First-principles data

DFT-PBEsol predicts that GeOSe (P213) (fixed ZrOSe cell) has a lowest optical phonon at the zone centre (negative if imaginary) of -90.04 cm⁻¹.
PET-MAD-S 1.6 (machine-learned potential) predicts that ordered W0.5Mo0.5N (P3m1) has a lowest optical phonon at the zone centre (negative if imaginary) of 78.70 cm⁻¹.
PET-OMat-S (machine-learned potential) predicts that t-zirconium dioxide (under uniaxial strain of +0.5% in the [110] direction) has a lowest optical phonon at the zone centre (negative if imaginary) of 88.00 cm⁻¹.
PET-MAD-S 1.6 (machine-learned potential) predicts that wurtzite cadmium selenide (P63mc) (-1.6% biaxial strain parallel to (0001)) has a lowest optical phonon at the zone centre (negative if imaginary) of 36.26 cm⁻¹.
MACE-MPA-0 (machine-learned potential) predicts that TaAs (I41md) (-1% biaxial strain in the (001) plane) has a lowest optical phonon at the zone centre (negative if imaginary) of 115.1 cm⁻¹.
DFT (LDA) gives chromium dibromide (CrBr2) (C2/m) (remark: not the ground state; doubtful: it relaxed to a cell whose proportions differ from the given one's by over 8%) a lowest optical phonon at the zone centre (negative if imaginary) of 69.67 cm⁻¹.
DFT-PBEsol gives B1 lanthanum phosphide ((001) in-plane biaxial strain of +3%, no out-of-plane cell relaxation) a lowest optical phonon at the zone centre (negative if imaginary) of 122.2 cm⁻¹.
PET-OMat-S (machine-learned potential) predicts that ordered ZnSe0.5Te0.5 (P3m1) has a lowest optical phonon at the zone centre (negative if imaginary) of 43.27 cm⁻¹.
DFT-PBE gives sodium yttrium oxide (NaYO2) (R-3m) a lowest optical phonon at the zone centre (negative if imaginary) of 122.2 cm⁻¹, a mean electronic relative permittivity of 3.576, a long-wavelength refractive index (mean over directions) of 1.891 and a birefringence (extraordinary less ordinary index) of -0.213.
WC predicts that RuFeSe4 (P2/m) has a lowest optical phonon at the zone centre (negative if imaginary) of 133.2 cm⁻¹.
MACE-MPA-0 (machine-learned potential) predicts that MnFe4Pd5 (P2/m) has a lowest optical phonon at the zone centre (negative if imaginary) of 80.88 cm⁻¹.
PET-OMat-S (machine-learned potential) gives Ag3Zn (Pm-3m) (on the lattice of Pt3Zn) a lowest optical phonon at the zone centre (negative if imaginary) of 129.2 cm⁻¹.